Calculated properties

H at the O position (HO) in osmium oxide OsO₃ (Pm3̄m, cubic) (1 of 24 replaced) was studied in DFT (LDA) (remark: doubtful), where its average DOS within approximately ±0.4 eV of the Fermi level equals 0.408 states/eV per atom.
Within PBE+rVV10L, NbMoSSe3 (P3m1) (remark: doubtful) is found to have an average DOS within approximately ±0.4 eV of the Fermi level of 0.376 states/eV per atom.
Within PBE+D3(BJ), Sb at the Se position (SbSe) (site 5 of 8) in tantalum tungsten molybdenum selenide TaWMo₂Se₈ (P3m1, trigonal) (1 of 24 replaced) is found to have an average DOS within approximately ±0.4 eV of the Fermi level of 0.220 states/eV per atom.
Ag substituting for Mo in NbWMo (P3m1) (25% Ag) was studied in rSCAN, where its average DOS within approximately ±0.4 eV of the Fermi level equals 0.688 states/eV per atom.
Th₂Co₃Au intermetallic (P6̄m2, hexagonal) was studied in DFT (r2SCAN), where its average DOS within approximately ±0.4 eV of the Fermi level equals 0.990 states/eV per atom, its spin polarization near EF equals -36.49 % and its largest on-site spin moment equals 1.704 μ_B.
Within DFT-PBE, a neutral Al vacancy (site 6 of 6) in Ta2WMoAl12 (Pmmm) (32-atom cell) (remark: doubtful) is found to have an average DOS within approximately ±0.4 eV of the Fermi level of 0.256 states/eV per atom.
simple cubic Se was studied in PW91, where its average DOS within approximately ±0.4 eV of the Fermi level equals 0.479 states/eV per atom.
Within DFT (r2SCAN), S substituting for Se in Cu2TlSe2 (I4/mmm) (25% S) is found to have an average DOS within approximately ±0.4 eV of the Fermi level of 0.509 states/eV per atom.
Within DFT (LDA), HfZrGa intermetallic (Ima2, orthorhombic) is found to have an average DOS within approximately ±0.4 eV of the Fermi level of 0.986 states/eV per atom.
Within DFT-PBE, Ag at the Au position (AgAu) in AuLi₃ intermetallic (Fm3̄m, cubic) (1 of 8 replaced) is found to have an average DOS within approximately ±0.4 eV of the Fermi level of 0.341 states/eV per atom.
the yttrium ruthenium silicide YRu₂Si₂ (I4/mmm, tetragonal) was studied in DFT (r2SCAN), where its average DOS within approximately ±0.4 eV of the Fermi level equals 0.460 states/eV per atom.
Within DFT-PBE, Pb substituting for Sn in KSnO3 (P4mm) (25% Pb) (remark: doubtful) is found to have an average DOS within approximately ±0.4 eV of the Fermi level of 0.760 states/eV per atom.
Sn at the Pt position (SnPt) (site 3 of 4) in platinum lead oxide Pt₂PbO₄ (P1̄, triclinic) (1 of 8 replaced) was studied in DFT (r2SCAN), where its average DOS within approximately ±0.4 eV of the Fermi level equals 0.168 states/eV per atom.
Within r²SCAN+SOC, TaNbC2 (P4/mmm) (remark: doubtful) is found to have an average DOS within approximately ±0.4 eV of the Fermi level of 0.322 states/eV per atom.
Within r²SCAN+rVV10, Sb at the W position (SbW) in niobium tungsten selenide NbWSe₄ (P6̄m2, hexagonal) (1 of 4 replaced) (remark: doubtful: the cells may differ in a second way, such as a distortion that only some of them made, so their differences needn't come from the stated change) is found to have an average DOS within approximately ±0.4 eV of the Fermi level of 0.465 states/eV per atom.
Bi substituting for Hf (site 3 of 3) in HfTiN2 (C2) (16.7% Bi) was studied in optB88-vdW, where its average DOS within approximately ±0.4 eV of the Fermi level equals 0.424 states/eV per atom.
Al at the Ni position (AlNi) in LuNi₂B₂C (I4/mmm, tetragonal) (25% Al doping) was studied in WC, where its average DOS within approximately ±0.4 eV of the Fermi level equals 0.350 states/eV per atom.
Rb at the Cs position (RbCs) in cesium tantalum telluride CsTaTe₃ (P6₃/mmc, hexagonal) (1 of 6 replaced) was studied in DFT-PBE (remark: doubtful: the cells may differ in a second way, such as a distortion that only some of them made, so their differences needn't come from the stated change), where its average DOS within approximately ±0.4 eV of the Fermi level equals 0.390 states/eV per atom.
Within DFT-PBE, N at the O position (NO) (next to 2 Ge and 1 W) in WGe₂SiO₈ (Immm, orthorhombic) (6.25% N doping) is found to have an average DOS within approximately ±0.4 eV of the Fermi level of 0.214 states/eV per atom.
TiTaRu2 (P4/mmm) was studied in DFT (r2SCAN) (remark: doubtful), where its average DOS within approximately ±0.4 eV of the Fermi level equals 0.663 states/eV per atom.
Within PW91, O substituting for N (site 2 of 2) in δ-MoN (P63mc) (1 in 16) is found to have an average DOS within approximately ±0.4 eV of the Fermi level of 0.378 states/eV per atom.
P substituting for As (next to 6 Zr) in ZrTiAs2 (P-6m2) (1 in 16) was studied in DFT-PBEsol, where its average DOS within approximately ±0.4 eV of the Fermi level equals 0.426 states/eV per atom.
Within DFT-PBEsol, the manganese sulfide MnS₂ (Pnma, orthorhombic) (remark: not the ground state) is found to have an average DOS within approximately ±0.4 eV of the Fermi level of 0.614 states/eV per atom, a spin polarization near EF of -24.63 % and a largest on-site spin moment of 2.482 μ_B. As measured, MnS2 (Pa-3) has an ordered moment of 5 μB (for Mn, 4.2 K).
Within DFT-PBEsol, Au at the Cu position (AuCu) in Cu₂Al₃ intermetallic (P3̄m1, trigonal) (1 of 12 replaced) is found to have an average DOS within approximately ±0.4 eV of the Fermi level of 0.266 states/eV per atom.
Sc at the Hf position (ScHf) in C15 HfZn₂ (1 of 8 replaced) was studied in PW91, where its average DOS within approximately ±0.4 eV of the Fermi level equals 0.898 states/eV per atom.
ordered In₁.₅Al₀.₅BSb₃ (P2, monoclinic) was studied in vdW-DF-C09, where its average DOS within approximately ±0.4 eV of the Fermi level equals 0.077 states/eV per atom.
Zn substituting for Ag (site 1 of 2) in epsilon-Ag3Sn (Pmmn) (4.17% Zn) was studied in DFT-PBEsol (remark: doubtful: the k-mesh, or the interpolation on it, may be too coarse), where its average DOS within approximately ±0.4 eV of the Fermi level equals 0.275 states/eV per atom.
Within AM05, a neutral As-on-Ga antisite in Ga4As3N (P-43m) (32-atom cell) (remark: doubtful) is found to have an average DOS within approximately ±0.4 eV of the Fermi level of 0.067 states/eV per atom.
Zn at a substitutional site (ZnCu) in hcp Cu (P6₃/mmc, hexagonal) (6.25% Zn doping, -1.2% biaxial strain in the (0001) plane) was studied in DFT (r2SCAN), where its average DOS within approximately ±0.4 eV of the Fermi level equals 0.296 states/eV per atom.
Within DFT (LDA), cubic Nb₃Sn (remark: doubtful: the average over energy may be far from the value at the Fermi level itself, and can even change the other way) is found to have an average DOS within approximately ±0.4 eV of the Fermi level of 1.203 states/eV per atom.
MoAl₅ intermetallic (P6₃22, hexagonal) was studied in DFT (LDA), where its average DOS within approximately ±0.4 eV of the Fermi level equals 0.203 states/eV per atom.
O substituting for N in rock-salt ZrN (Fm-3m) (1 in 16) was studied in DFT (LDA), where its average DOS within approximately ±0.4 eV of the Fermi level equals 0.311 states/eV per atom.